Relaxed structures from a DFT study of a free-standing 0.84 nm diameter [001] nanowire of ZrSi2 (Cmcm); 12 atoms per repeat

They can include metastable forms, forms that only their symmetry keeps from distorting, and reference structures, such as a clean host or a free molecule. Many lattices were held, and may come from another functional.

A wire (8 Si and 4 Zr atoms), relaxed in PBEsol:
12
Lattice="3.664 0 0 0 19.1 0 0 -9.55 16.5411" pbc="T F F"
Zr 2.748 5.119 5.52
Si 0.916 3.086 5.913
Si 0.916 7.098 6.082
Si 2.748 3.114 7.41
Si 2.748 6.913 7.595
Zr 0.916 4.989 8.186
Zr 0.916 8.534 8.45
Zr 0.916 1.562 8.484
Si 0.916 6.763 10.329
Si 2.748 1.694 10.425
Si 2.748 5.145 10.381
Si 0.916 3.282 10.471

A wire (8 Si and 4 Zr atoms), relaxed in r2SCAN:
12
Lattice="3.664 0 0 0 19.1 0 0 -9.55 16.5411" pbc="T F F"
Zr 2.748 5.112 5.458
Si 0.916 3.069 5.883
Si 0.916 7.127 6.003
Si 2.748 3.126 7.357
Si 2.748 6.952 7.46
Zr 0.916 5.028 8.192
Zr 0.916 1.59 8.491
Zr 0.916 8.461 8.518
Si 2.748 5.168 10.438
Si 2.748 1.687 10.452
Si 0.916 3.253 10.537
Si 0.916 6.726 10.459

A wire (8 Si and 4 Zr atoms, spin-polarized), relaxed in r2SCAN:
12
Lattice="3.664 0 0 0 19.1 0 0 -9.55 16.5411" pbc="T F F"
Zr 2.748 5.136 5.509
Si 0.916 3.079 5.88
Si 0.916 7.12 6.071
Si 2.748 3.09 7.349
Si 2.748 6.94 7.557
Zr 0.916 4.982 8.203
Zr 0.916 1.547 8.486
Zr 0.916 8.575 8.471
Si 0.916 6.763 10.34
Si 2.748 1.664 10.445
Si 2.748 5.173 10.418
Si 0.916 3.23 10.518
